Relaxed structures from a DFT study of these cases:
- a Si dangling bond (backed by three N) with added Br near the interface of SiO2 on Si3N4
- a Si dangling bond (backed by three N) near the interface of SiO2 on Si3N4

They can include metastable forms and reference structures, such as a clean host or a free molecule. Learned potentials proposed many of the starting structures, and made any amorphous part.

A periodic cell (BrH10N81O75Si97, charge +4), relaxed in r2SCAN:
264
Lattice="11.3 0 0 0 11.3 0 0.0291 0.0511 25.4063" pbc="T T T"
O 6.296 10.127 0.033
Si 6.921 8.621 0.118
Si 3.214 9.703 0.199
N 1.821 6.44 0.293
O 10.585 10.582 0.307
O 8.98 5.909 0.351
N 10.748 7.863 0.394
Si 9.646 2.221 0.629
N 4.202 8.333 0.632
O 5.026 5.927 0.725
O 11.086 2.922 0.934
N 1.718 9.229 0.852
Si 1.16 2.003 1.038
Si 6.135 4.774 1.013
N 3.795 11.106 1.065
Si 5.538 10.899 1.18
N 8.314 3.052 1.258
Si 3.489 3.803 1.295
Si 10.029 6.612 1.35
N 6.285 0.986 1.635
O 2.564 2.521 1.683
N 5.101 3.489 1.7
N 6.67 7.97 1.727
N 9.284 0.831 1.814
Si 1.537 6.109 1.907
Si 10.652 11.107 1.861
N 11.212 5.5 1.97
Si 7.805 1.561 2.056
N 0.691 0.88 2.233
Si 5.021 8.279 2.156
N 2.742 4.954 2.323
N 7.113 5.257 2.382
Si 1.321 9.148 2.532
N 5.123 9.95 2.643
Si 5.539 2.144 2.702
Si 8.04 3.869 2.741
Si 7.419 6.9 2.841
N 11.016 9.752 2.847
N 9.159 7.091 2.875
H 10.3 9.033 2.897
Si 3.745 11.014 2.86
H 3.814 6.486 3.021
N 1.496 7.513 3.043
N 7.094 2.525 3.394
Si 10.974 4.631 3.423
N 4.46 7.194 3.36
N 2.404 10.144 3.501
N 4.333 1.224 3.632
N 0.873 3.443 3.743
N 9.467 3.893 3.723
Si 0.687 1.719 3.811
Si 2.393 4.233 3.832
H 9.682 1.808 4.048
N 10.451 1.324 4.481
Si 9.668 6.751 4.514
N 6.809 7.275 4.499
N 11.157 6.005 4.63
N 2.424 5.651 4.739
Si 1.349 6.904 4.683
N 1.947 1.141 4.892
Si 5.175 7.029 4.889
N 3.461 3.507 4.981
Si 1.831 10.719 5.017
Si 3.531 1.838 5.089
H 7.42 2.444 5.185
N 8.482 5.59 5.229
Si 9.026 4 5.426
Br 5.771 9.94 5.516
N 0.29 10.423 5.657
Si 10.277 0.343 5.805
N 9.236 7.86 5.806
Si 7.761 6.928 5.896
N 8.061 2.7 5.952
Si 3.298 4.961 5.966
N 4.857 5.7 6.027
N 4.838 8.371 5.968
N 1.799 7.703 6.184
H 10.893 4.955 6.307
N 2.91 10.215 6.309
N 8.944 10.701 6.368
N 10.202 4.274 6.616
Si 3.259 8.566 6.672
N 4.072 1.541 6.758
Si 9.433 9.109 6.913
N 10.839 0.858 7.326
Si 3.362 0.136 7.387
N 2.318 5.183 7.399
Si 5.783 5.28 7.436
N 7.004 6.597 7.417
Si 0.437 10.657 7.358
Si 7.468 2.466 7.541
N 6.053 3.544 7.625
Si 1.873 6.819 7.732
N 6.803 0.817 7.892
Si 8.069 10.911 7.868
N 7.962 9.121 7.963
N 10.876 9.31 7.961
Si 4.665 2.594 8.136
N 1.755 0.281 8.21
Si 10.23 3.848 8.246
N 3.294 7.729 8.206
N 0.572 3.216 8.273
Si 6.883 7.964 8.412
Si 0.533 1.559 8.464
N 8.931 2.731 8.509
Si 1.961 4.104 8.676
N 4.117 10.868 8.818
N 3.246 3.095 8.934
N 4.948 5.57 8.871
N 0.669 6.986 8.969
Si 5.644 0.369 9.207
N 8.919 11.25 9.29
Si 4.329 7.047 9.441
Si 0.276 8.62 9.355
H 5.272 4.986 9.636
N 10.194 4.957 9.551
N 5.733 8.117 9.617
Si 9.409 1.554 9.686
N 5.106 1.87 9.709
Si 2.585 10.975 9.715
N 11.122 1.321 10.014
N 1.683 9.565 9.952
N 1.69 4.837 10.202
H 9.394 4.845 10.162
Si 0.249 5.776 10.23
N 6.471 10.679 10.293
Si 3.59 2.336 10.49
N 2.412 1.043 10.803
Si 8.032 11.269 10.762
N 10.868 8.699 10.907
N 3.82 6.559 11.011
Si 5.863 9.226 10.976
N 8.43 1.675 11.058
H 8.755 7.071 11.078
Si 2.923 5.056 11.382
Si 0.612 0.925 11.49
Si 1.112 9.233 11.555
N 3.687 3.527 11.739
Si 9.938 7.56 11.81
N 11.144 6.272 11.853
N 4.423 9.245 11.936
O 7.05 8.81 12.002
Si 3.729 7.683 12.337
N 0.908 10.713 12.329
N 8.684 10.838 12.3
N 2 8.031 12.43
Si 9.061 1.254 12.588
N 10.765 1.672 12.654
O 2.233 5.452 12.801
O 5.593 4.794 12.926
Si 1.124 6.622 12.978
Si 7.437 10.001 13.092
N 6.068 11.112 13.071
Si 4.53 3.595 13.317
N 9.595 8.211 13.348
Si 4.581 10.304 13.376
O 5.393 2.283 13.623
H 10.226 8.967 13.599
O 3.217 11.151 13.593
N 4.654 7.105 13.743
O 8.016 1.693 13.761
Si 6.018 6.001 13.922
O 7.449 6.81 13.877
Si 1.651 10.773 13.882
Si 6.481 1.194 14.034
Si 0.113 1.958 14.207
O 1.249 3.09 14.187
O 0.785 6.882 14.539
Si 8.409 7.96 14.569
O 0.845 0.587 14.673
O 3.608 3.805 14.662
O 1.448 9.421 14.695
N 7.553 9.468 14.716
N 4.851 9.56 14.924
O 10.266 2.301 15.255
O 6.209 5.187 15.31
Si 4.495 7.924 15.272
O 6.349 0.547 15.525
Si 2.259 3.303 15.467
Si 1.482 8.018 15.496
Si 6.276 10.21 15.718
O 3.018 7.636 15.812
O 9.126 7.756 15.982
O 2.431 1.863 16.245
O 5.62 7.405 16.326
O 1.502 4.352 16.485
Si 6.318 5.968 16.728
O 10.479 5.76 16.842
Si 10.232 2.012 16.854
O 0.789 8.222 16.916
O 8.739 1.526 17.148
O 0.077 0.959 17.254
O 7.803 6.11 17.348
Si 9.296 6.77 17.263
O 6.127 9.937 17.297
Si 1.681 0.89 17.382
Si 0.196 4.657 17.455
O 1.965 10.564 17.46
O 10.579 3.352 17.655
O 5.425 5.119 17.721
Si 1.213 9.259 18.115
O 4.651 2.764 18.324
Si 7.945 1.783 18.527
O 7.249 3.245 18.513
O 6.809 0.695 18.716
O 2.237 1.566 18.744
Si 5.769 3.879 18.692
O 9.667 7.505 18.664
O 11.091 9.725 18.734
Si 5.804 10.765 18.671
O 4.343 0.137 18.775
O 0.608 5.142 18.924
Si 3.809 1.631 19.123
O 2.094 8.395 19.193
Si 9.969 8.858 19.521
O 9.022 1.522 19.696
O 8.555 9.607 19.725
O 6.017 9.832 19.98
O 5.719 4.565 20.146
O 3.847 6.537 20.179
Si 0.758 4.978 20.523
Si 2.527 7.454 20.46
O 3.946 2.107 20.658
O 1.844 3.796 20.742
Si 7.392 9.846 20.84
Si 4.842 5.575 21.043
O 1.346 6.439 20.973
O 10.584 8.743 21.032
Si 8.959 1.001 21.222
O 10.676 4.542 21.319
Si 3.153 3.226 21.5
O 7.677 11.316 21.505
O 10.249 0.086 21.568
O 2.939 8.453 21.69
O 5.83 6.494 21.922
O 8.951 2.408 22.038
O 4.001 4.532 21.971
O 7.353 8.68 21.974
Si 10.848 9.98 22.068
O 1.132 10.272 22.286
Si 10.063 3.517 22.448
O 2.695 2.421 22.811
Si 6.879 7.353 22.77
Si 2.203 9.229 22.875
O 11.285 2.603 22.982
O 8.14 6.432 23.23
O 10.18 9.486 23.462
Si 1.411 2.867 23.639
O 9.395 4.274 23.741
O 1.437 4.551 23.744
O 1.321 8.163 23.749
O 3.683 6.483 23.912
O 3.211 9.896 23.989
N 6.171 7.743 24.306
Si 8.364 5.323 24.394
Si 2.547 5.45 24.51
H 9.556 1.749 24.683
O 1.52 1.83 24.902
O 6.944 4.723 24.978
Si 4.742 7.108 24.981
Si 10.013 9.285 25.031
O 3.382 4.216 25.163
Si 1.099 7.956 25.317
O 8.49 8.94 25.328

A periodic cell (BrH10N81O75Si97), relaxed in HSE06:
264
Lattice="11.3 0 0 0 11.3 0 0.0291 0.0511 25.4063" pbc="T T T"
O 6.289 10.161 0.105
Si 6.853 8.641 0.237
Si 3.201 9.739 0.293
O 10.482 10.6 0.33
O 9.009 5.904 0.359
N 1.779 6.485 0.35
N 10.706 7.882 0.44
Si 9.624 2.27 0.7
O 4.991 5.938 0.783
N 4.18 8.379 0.802
N 1.665 9.276 0.874
O 11.07 2.969 0.956
N 3.752 11.175 1.045
Si 1.139 2.045 1.06
Si 6.124 4.817 1.074
Si 5.487 10.939 1.235
N 8.289 3.113 1.292
Si 3.47 3.856 1.32
Si 10.001 6.626 1.412
N 6.254 1.059 1.597
O 2.541 2.57 1.665
N 5.082 3.538 1.707
N 9.254 0.889 1.835
N 6.617 7.983 1.828
Si 10.611 11.144 1.886
N 11.197 5.524 2.011
Si 1.516 6.15 1.974
Si 7.76 1.613 2.07
N 0.67 0.899 2.214
N 2.708 4.983 2.338
N 7.105 5.299 2.425
Si 5.021 8.438 2.363
Si 1.298 9.206 2.572
Si 5.503 2.18 2.698
N 5.179 10.084 2.733
Si 8.024 3.907 2.805
Si 3.737 11.055 2.843
N 9.141 7.119 2.9
H 10.268 9.07 2.948
N 10.979 9.787 2.855
Si 7.384 6.938 2.953
N 1.47 7.559 3.088
N 7.057 2.56 3.404
Si 10.973 4.621 3.457
H 3.581 6.977 3.495
N 2.385 10.199 3.497
N 4.258 1.314 3.577
N 0.872 3.43 3.742
N 9.484 3.847 3.738
N 4.405 7.521 3.698
Si 0.704 1.697 3.829
Si 2.373 4.252 3.844
H 9.72 1.854 4.109
N 10.466 1.273 4.456
Si 9.648 6.716 4.532
N 11.155 5.998 4.644
N 6.819 7.382 4.587
N 2.411 5.675 4.735
Si 1.335 6.923 4.734
N 1.957 1.139 4.903
N 3.423 3.535 4.985
Si 3.515 1.876 5.081
N 8.429 5.551 5.106
Si 1.899 10.711 5.089
H 7.404 2.45 5.22
Si 5.237 7.203 5.167
Si 9.024 4.018 5.458
Br 5.984 10.774 5.534
N 0.341 10.397 5.672
Si 10.3 0.291 5.785
Si 7.783 6.842 5.925
N 9.265 7.766 5.854
N 8.058 2.708 5.967
Si 3.306 4.989 5.959
N 4.873 5.649 6.011
N 1.856 7.686 6.23
N 3.058 10.124 6.257
N 8.963 10.652 6.302
H 10.834 5.009 6.369
N 5.048 8.223 6.605
N 4.139 1.558 6.689
N 10.167 4.303 6.658
Si 3.349 8.508 6.83
Si 9.315 9.059 6.918
Si 4.251 11.162 6.92
N 10.753 0.838 7.319
N 2.287 5.159 7.376
Si 5.793 5.26 7.428
N 7.01 6.533 7.401
Si 0.374 10.624 7.379
Si 7.479 2.485 7.565
N 6.067 3.534 7.662
Si 7.988 10.872 7.75
Si 1.829 6.777 7.753
N 7.718 9.128 7.769
Si 6.34 8.108 7.872
N 6.828 0.877 7.969
N 10.789 9.265 7.955
N 1.652 0.199 8.137
Si 4.676 2.547 8.099
Si 10.264 3.785 8.245
N 0.597 3.149 8.27
Si 0.551 1.485 8.41
N 3.153 7.68 8.354
N 8.946 2.7 8.506
Si 1.964 4.059 8.638
N 4.263 10.825 8.632
N 4.905 5.535 8.845
N 3.274 3.091 8.9
N 0.584 6.933 8.95
Si 5.686 0.364 9.23
N 8.896 11.138 9.188
Si 0.263 8.59 9.306
Si 4.302 7.003 9.448
Si 2.619 10.952 9.415
N 5.625 8.128 9.478
Si 9.425 1.437 9.575
N 10.229 4.842 9.595
H 5.279 4.976 9.602
N 5.087 1.836 9.709
N 1.717 9.539 9.865
N 11.108 1.25 9.966
H 9.383 4.805 10.142
N 1.714 4.823 10.171
Si 0.25 5.727 10.211
N 6.474 10.636 10.298
Si 3.57 2.284 10.423
N 2.432 0.968 10.657
Si 8.063 11.165 10.672
Si 5.882 9.126 10.849
N 10.931 8.677 10.896
N 8.457 1.561 10.971
N 3.876 6.475 11.04
H 8.818 7.048 11.032
Si 0.667 0.838 11.366
Si 2.934 5.009 11.356
Si 1.2 9.202 11.465
N 3.672 3.461 11.719
N 11.177 6.246 11.845
Si 9.989 7.538 11.769
O 7.064 8.733 11.925
N 4.485 9.158 11.914
N 8.719 10.746 12.228
Si 3.78 7.622 12.319
N 0.971 10.665 12.274
N 2.055 8.003 12.4
Si 9.097 1.157 12.483
N 10.803 1.575 12.588
O 2.241 5.407 12.783
O 5.61 4.728 12.94
Si 1.165 6.609 12.935
Si 7.453 9.929 12.999
N 6.104 11.052 13.028
Si 4.535 3.523 13.259
N 9.622 8.16 13.321
Si 4.629 10.231 13.311
H 10.189 8.975 13.525
O 3.285 11.117 13.514
O 5.421 2.231 13.591
O 8.053 1.631 13.659
N 4.67 7.044 13.755
Si 1.726 10.74 13.795
Si 6.524 1.136 13.948
Si 6.021 5.953 13.915
O 7.467 6.744 13.889
Si 0.127 1.87 14.129
O 1.186 3.078 14.2
O 0.85 6.883 14.513
Si 8.421 7.934 14.518
O 0.948 0.562 14.617
O 3.604 3.721 14.616
N 7.582 9.435 14.647
O 1.539 9.421 14.675
N 4.863 9.538 14.893
O 10.258 2.134 15.189
Si 4.532 7.912 15.243
O 6.212 5.156 15.324
Si 2.247 3.286 15.421
O 6.41 0.524 15.461
Si 1.548 8.019 15.456
Si 6.298 10.186 15.625
O 3.065 7.623 15.83
O 9.117 7.755 15.961
O 2.422 1.876 16.254
O 5.648 7.395 16.327
O 1.538 4.368 16.45
Si 6.342 5.965 16.712
Si 10.246 1.981 16.789
O 10.512 5.799 16.833
O 0.833 8.242 16.877
O 8.756 1.548 17.161
Si 9.306 6.788 17.238
O 6.159 9.964 17.236
O 0.09 0.961 17.273
O 7.832 6.093 17.337
Si 1.695 0.896 17.379
Si 0.218 4.664 17.39
O 10.585 3.366 17.505
O 1.971 10.575 17.49
O 5.479 5.125 17.745
Si 1.222 9.251 18.098
O 4.688 2.796 18.392
Si 7.979 1.787 18.545
O 7.281 3.248 18.592
Si 5.84 10.771 18.611
O 6.844 0.698 18.701
O 2.27 1.569 18.738
Si 5.809 3.911 18.74
O 9.661 7.509 18.658
O 11.097 9.69 18.735
O 4.388 0.166 18.758
O 0.597 5.076 18.889
Si 3.833 1.642 19.14
O 2.1 8.397 19.188
Si 9.977 8.843 19.545
O 9.053 1.496 19.707
O 8.56 9.575 19.771
O 6.036 9.837 19.925
O 5.749 4.63 20.178
O 3.837 6.564 20.212
Si 0.736 4.964 20.49
Si 2.503 7.466 20.471
O 3.919 2.102 20.684
O 1.84 3.808 20.728
O 1.309 6.436 20.907
Si 7.368 9.843 20.851
Si 4.841 5.613 21.081
O 10.593 8.745 21.055
Si 8.964 0.99 21.24
O 10.648 4.545 21.273
Si 3.132 3.241 21.514
O 7.661 11.326 21.488
O 10.23 0.061 21.611
O 2.862 8.449 21.717
O 8.956 2.408 22.027
O 3.996 4.54 21.958
O 5.791 6.535 21.98
O 7.262 8.713 22.005
Si 10.826 9.957 22.138
Si 10.033 3.557 22.445
O 1.104 10.259 22.361
O 2.655 2.471 22.825
Si 6.805 7.409 22.874
O 11.277 2.694 22.985
Si 2.17 9.2 22.957
O 8.087 6.5 23.279
O 10.12 9.468 23.503
Si 1.393 2.954 23.678
O 9.317 4.338 23.674
O 1.435 4.632 23.747
O 1.255 8.149 23.793
O 3.656 6.559 24.005
O 3.202 9.824 24.05
Si 8.329 5.373 24.431
N 6.101 7.794 24.388
Si 2.52 5.52 24.581
H 9.538 1.838 24.734
O 1.472 1.902 24.906
O 6.918 4.78 25.014
Si 4.692 7.177 25.127
Si 9.945 9.28 25.093
O 3.337 4.256 25.18
Si 1.059 8 25.385
O 8.428 8.896 25.359

A periodic cell (BrH10N81O75Si97, charge +2), relaxed in HSE06:
264
Lattice="11.3 0 0 0 11.3 0 0.0291 0.0511 25.4063" pbc="T T T"
Si 6.892 8.62 0.136
O 6.305 10.137 0.07
Si 3.219 9.73 0.241
O 9 5.899 0.343
N 1.801 6.454 0.321
O 10.522 10.582 0.326
N 10.735 7.868 0.414
Si 9.632 2.226 0.684
O 5.01 5.904 0.716
N 4.201 8.35 0.671
N 1.699 9.248 0.858
O 11.074 2.928 0.965
Si 6.131 4.775 1.03
Si 1.15 2.016 1.064
N 3.782 11.133 1.063
Si 5.515 10.87 1.234
N 8.295 3.06 1.292
Si 3.48 3.815 1.314
Si 10.017 6.613 1.369
N 6.276 0.981 1.645
O 2.543 2.546 1.709
N 5.09 3.49 1.705
N 6.661 7.946 1.714
N 9.272 0.849 1.843
Si 1.521 6.121 1.937
Si 10.629 11.112 1.878
N 11.202 5.501 1.989
Si 7.781 1.564 2.082
N 0.675 0.88 2.239
Si 5.036 8.333 2.2
N 2.729 4.964 2.336
N 7.101 5.264 2.395
Si 1.311 9.16 2.536
Si 5.52 2.13 2.702
N 5.178 9.953 2.723
Si 8.018 3.876 2.778
Si 3.773 10.968 2.844
Si 7.397 6.914 2.854
N 9.146 7.098 2.869
H 10.293 9.037 2.913
N 11.003 9.759 2.855
H 3.833 6.488 3.007
N 1.467 7.522 3.06
N 7.068 2.528 3.413
Si 10.959 4.627 3.441
N 4.435 7.22 3.366
N 2.398 10.141 3.503
N 4.316 1.22 3.63
N 0.857 3.435 3.749
N 9.459 3.881 3.744
Si 0.676 1.712 3.82
Si 2.373 4.226 3.834
H 9.701 1.903 4.127
N 10.44 1.319 4.485
Si 9.633 6.73 4.506
N 6.78 7.362 4.491
N 11.133 6.001 4.636
N 2.392 5.641 4.743
Si 1.323 6.897 4.689
N 1.939 1.139 4.899
Si 5.16 7.086 4.886
N 3.445 3.507 4.981
Si 1.821 10.718 5.005
Si 3.525 1.834 5.071
H 7.425 2.468 5.186
N 8.411 5.599 5.151
Si 9.007 4.057 5.452
N 0.276 10.427 5.646
Si 10.27 0.339 5.808
N 9.228 7.846 5.805
Br 5.746 9.978 5.765
Si 7.733 6.936 5.856
N 8.06 2.725 5.958
Si 3.296 4.968 5.953
N 4.847 5.713 6.007
N 4.806 8.385 5.993
N 1.788 7.682 6.195
H 10.836 5.018 6.342
N 2.856 10.201 6.328
N 8.942 10.689 6.373
N 10.165 4.321 6.644
N 4.068 1.541 6.75
Si 3.238 8.555 6.679
Si 9.437 9.095 6.905
N 10.834 0.842 7.334
Si 0.448 10.652 7.343
Si 3.364 0.131 7.37
N 2.329 5.176 7.4
Si 5.774 5.288 7.407
N 6.993 6.601 7.391
Si 7.473 2.474 7.539
N 6.05 3.549 7.623
Si 1.872 6.802 7.735
N 6.811 0.825 7.895
N 10.892 9.299 7.946
Si 8.068 10.896 7.865
N 7.992 9.104 7.985
Si 4.669 2.588 8.121
N 1.755 0.286 8.203
Si 10.245 3.84 8.236
N 3.273 7.727 8.222
N 0.586 3.202 8.274
Si 6.88 7.964 8.38
Si 0.533 1.556 8.459
N 8.94 2.724 8.509
Si 1.962 4.092 8.664
N 4.11 10.877 8.814
N 3.256 3.095 8.928
N 4.953 5.575 8.853
N 0.665 6.973 8.969
Si 5.645 0.369 9.188
Si 0.282 8.611 9.339
N 8.92 11.234 9.284
Si 4.332 7.047 9.424
N 10.212 4.929 9.568
H 5.284 4.989 9.609
N 5.738 8.117 9.596
Si 9.418 1.535 9.663
N 5.104 1.865 9.699
Si 2.578 10.983 9.694
N 1.684 9.568 9.94
N 11.121 1.302 10.009
N 1.707 4.838 10.192
H 9.432 4.783 10.194
Si 0.259 5.764 10.223
N 6.469 10.678 10.279
Si 3.59 2.331 10.47
Si 8.032 11.264 10.742
N 2.406 1.043 10.794
N 10.884 8.685 10.898
N 8.438 1.665 11.039
N 3.843 6.549 11.001
Si 5.875 9.219 10.955
H 8.779 7.046 11.07
Si 2.939 5.055 11.362
Si 0.619 0.909 11.465
Si 1.123 9.224 11.535
N 3.694 3.52 11.728
Si 9.957 7.545 11.798
N 11.164 6.265 11.851
N 4.447 9.225 11.93
O 7.069 8.81 11.977
Si 3.751 7.668 12.326
N 0.914 10.701 12.315
N 8.692 10.834 12.28
N 2.021 8.03 12.415
Si 9.066 1.241 12.562
N 10.774 1.651 12.641
O 2.252 5.452 12.784
O 5.599 4.777 12.93
Si 1.147 6.624 12.959
Si 7.451 9.995 13.072
N 6.081 11.1 13.053
Si 4.532 3.58 13.299
N 9.599 8.201 13.33
Si 4.602 10.281 13.366
O 3.239 11.138 13.549
O 5.397 2.272 13.613
H 10.202 8.984 13.558
O 8.019 1.691 13.73
N 4.657 7.089 13.735
Si 1.681 10.764 13.847
Si 6.016 5.997 13.913
O 7.451 6.798 13.872
Si 6.49 1.18 14.005
Si 0.118 1.93 14.189
O 1.216 3.097 14.206
O 0.817 6.889 14.524
Si 8.409 7.961 14.544
O 0.894 0.586 14.65
O 3.599 3.775 14.643
O 1.481 9.426 14.684
N 7.577 9.472 14.696
N 4.853 9.562 14.916
O 10.257 2.226 15.237
Si 4.513 7.931 15.248
O 6.214 5.183 15.303
O 6.369 0.542 15.499
Si 2.252 3.303 15.459
Si 1.516 8.023 15.477
Si 6.281 10.203 15.679
O 3.041 7.633 15.806
O 9.12 7.744 15.963
O 2.424 1.875 16.256
O 5.629 7.4 16.314
O 1.515 4.364 16.48
Si 6.324 5.968 16.712
Si 10.238 1.994 16.837
O 10.486 5.771 16.846
O 0.82 8.232 16.898
O 8.75 1.526 17.164
Si 9.292 6.777 17.249
O 0.088 0.959 17.265
O 7.807 6.107 17.339
O 6.143 9.952 17.27
Si 1.691 0.892 17.387
Si 0.201 4.66 17.436
O 1.968 10.57 17.478
O 10.582 3.355 17.595
O 5.444 5.107 17.709
Si 1.223 9.252 18.112
O 4.666 2.77 18.356
Si 7.958 1.781 18.541
O 7.261 3.241 18.536
Si 5.823 10.764 18.649
O 6.823 0.695 18.713
O 2.257 1.562 18.746
Si 5.785 3.888 18.701
O 9.656 7.51 18.653
O 11.096 9.701 18.73
O 4.366 0.145 18.774
O 0.6 5.107 18.917
Si 3.823 1.629 19.138
O 2.1 8.394 19.193
Si 9.97 8.85 19.527
O 9.029 1.514 19.708
O 8.559 9.597 19.733
O 6.032 9.83 19.955
O 5.733 4.595 20.14
O 3.84 6.543 20.188
Si 0.753 4.965 20.516
Si 2.519 7.456 20.469
O 3.935 2.098 20.675
O 1.851 3.8 20.737
Si 7.39 9.836 20.842
O 1.331 6.434 20.941
Si 4.845 5.587 21.048
O 10.583 8.741 21.035
Si 8.967 0.988 21.233
O 10.672 4.531 21.304
Si 3.148 3.229 21.512
O 7.679 11.309 21.499
O 10.248 0.067 21.575
O 2.91 8.444 21.704
O 5.824 6.506 21.92
O 8.966 2.395 22.039
O 4.013 4.527 21.955
O 7.332 8.674 21.969
Si 10.849 9.964 22.091
O 1.13 10.255 22.296
Si 10.06 3.523 22.454
O 2.682 2.445 22.824
Si 6.855 7.362 22.8
Si 2.195 9.216 22.914
O 11.293 2.635 22.991
O 8.116 6.434 23.235
O 10.182 9.482 23.478
Si 1.411 2.907 23.667
O 9.369 4.29 23.712
O 1.439 4.586 23.743
O 1.301 8.155 23.77
O 3.668 6.497 23.946
O 3.199 9.879 24.013
N 6.138 7.759 24.307
Si 8.352 5.332 24.405
Si 2.534 5.475 24.548
H 9.549 1.78 24.726
O 1.506 1.875 24.921
O 6.946 4.723 24.992
Si 4.727 7.132 25.023
Si 9.986 9.275 25.051
O 3.34 4.216 25.181
Si 1.09 7.978 25.349
O 8.463 8.901 25.281
